Calculated properties

Task: estimate the r2SCAN on r2SCAN+rVV10 geometries result for an N atom (in C2H8NSi; bonded to 2 C and Si; accepting an H bond from O) of the adsorbed product of the step O-SiH(NMe2)2* → O-SiH2(NMe2)* + MeN=CH2 (earlier: SiH(NMe2)3 binds at O-H and loses NMe2 as HNMe2) on OH-terminated amorphous SiO2 (4.1 OH nm⁻²) (surface concentration Γ = 0.69 nm⁻²) (remark: one small patch, and a learned potential made the glass; the surface is metastable, as it has a lower form; the product may have lower forms).
Answer: Bader charge of N (ground state) -1.52 e, Bader charge of N (with the core hole, counting its charge) -1.33 e and adsorbate's gain of Bader electrons with the core hole (which overstates the charge transfer) 0.13